Computed values

| crystal | symmetry | system | method | result |
|---|---|---|---|---|
| Cr0.25Mg0.75S | Fm-3m | random mixed crystal | r2SCAN | mixing energy per atom (ΔE_mix) 37.9 meV/atom; Ω (regular solution model) 0.404 eV per shared site; density ρ 3.02 g cm⁻³; relative volume deviation from Vegard's law 0.9 % |
| Pd2GeO6 | C2/m | - | r2SCAN+rVV10 | overall nucleus-to-nucleus thickness of the 2D sheet 1.99 Å; single-layer strain on separation from the parent crystal -0.3 %; basal spacing of the crystal 4.35 Å; distance of closest approach between atoms of different layers 2.91 Å |